DFT results

LAK ΔSCF on r2SCAN geometries run on InGaZnO4 in the amorphous state, Ga atom (with a share of the trapped electrons; neighbours O at 1.84, 1.88 and 1.98 Å; nearest metal In at 2.65 Å; 2.17 Å from the defect) at an O vacancy holding one H (charge -1; as H on metal; the missing O was bonded to 3 In and 1 Ga; nearest metals Ga at 2.0 Å, Ga at 2.2 Å, In at 2.3 Å, In at 2.3 Å and In at 2.9 Å) (remark: not checked against measurements; a learned potential made the glass; metals trap two of the electrons, and in HSE06 such forms are almost never as stable as charge +1; includes a lasting rearrangement of the glass; without the cell's charged background, about 0.2 eV higher per unit of positive charge) finished: XPS chemical shift ΔEb of the Ga 2p level relative to its mean in the defect-free film = -0.04 eV